Formula  Case  Theory  Remark  Result
a-InGaZnO₄ obtained at a quenching rate of 270 K ps⁻¹  hydroxyl's O at interstitial H (charge +1)  HSE06 ΔSCF on r²SCAN geometries  a learned potential made the glass; some sites include a lasting rearrangement of the glass  1σ spread of the O 1s core-level binding-energy shift over 36 sites 0.48 eV
amorphous In-Ga-Zn oxide (In:Ga:Zn = 1:3:6)  O atom (of those within 4 Å) whose 1s level changes most at interstitial H (charge -1)  LAK ΔSCF on r²SCAN geometries  not checked against measurements; a learned potential made the glass; some sites include a lasting rearrangement of the glass; most sites probably have a lower form  1σ spread of the O 1s core-level binding-energy shift over 32 sites 0.47 eV
In₂O₃ in the amorphous phase  O atom (of those within 4 Å) whose 1s level changes most at an O vacancy holding one H (charge -1; with two electrons trapped on metals)  HSE06 ΔSCF on r²SCAN geometries  not checked against measurements; a learned potential made the glass; most sites may ionize in a larger cell; some sites aren't minima in HSE06; some sites include a lasting rearrangement of the glass; most sites are probably less stable than at charge +1  1σ spread of the O 1s core-level binding-energy shift over 9 sites 0.44 eV
amorphous In-Zn oxide (In:Zn = 1:1)  O atom (of those within 4 Å) whose 1s level changes most at an O vacancy holding one H (charge +1)  r²SCAN ΔSCF  not checked against measurements; a learned potential made the glass; some sites aren't minima in HSE06; some sites include a lasting rearrangement of the glass  1σ spread of the O 1s core-level binding-energy shift over 21 sites 0.22 eV
amorphous In-Ga-Zn oxide (In:Ga:Zn = 2:1:1)  O atom (of those within 4 Å) whose 1s level changes most at an O vacancy (charge +2)  LAK ΔSCF on r²SCAN geometries  not checked against measurements; a learned potential made the glass; some sites aren't minima in HSE06; some sites include a lasting rearrangement of the glass  1σ spread of the O 1s core-level binding-energy shift over 34 sites 0.40 eV
amorphous In-Ga-Zn oxide (In:Ga:Zn = 1:1:2)  hydroxyl's O at interstitial H (charge -1; with two electrons trapped on metals)  LAK ΔSCF on r²SCAN geometries  a learned potential made the glass; most sites may ionize in a larger cell; some sites aren't minima in HSE06; most sites include a lasting rearrangement of the glass; most sites are probably less stable than at charge +1  1σ spread of the O 1s core-level binding-energy shift over 33 sites 0.45 eV
amorphous In-Ga-Zn oxide (In:Ga:Zn = 2:1:3)  O atom (of those within 4 Å) whose 1s level changes most at an O vacancy (charge +2)  LAK ΔSCF on r²SCAN geometries  not checked against measurements; a learned potential made the glass; some sites include a lasting rearrangement of the glass  1σ spread of the O 1s core-level binding-energy shift over 30 sites 0.43 eV
amorphous Ga-Zn oxide (Ga:Zn = 2:1)  hydroxyl's O at an O vacancy holding two H (charge +2)  LAK ΔSCF on r²SCAN geometries  a learned potential made the glass; some sites include a lasting rearrangement of the glass  1σ spread of the O 1s core-level binding-energy shift over 8 sites 0.49 eV
amorphous Ga-Zn-O with Ga:Zn = 1:2  hydroxyl's O at interstitial H (charge -1; with two electrons trapped on metals)  r²SCAN ΔSCF  a learned potential made the glass; some sites may ionize in a larger cell; some sites aren't minima in HSE06; most sites include a lasting rearrangement of the glass; most sites are probably less stable than at charge +1  1σ spread of the O 1s core-level binding-energy shift over 32 sites 0.55 eV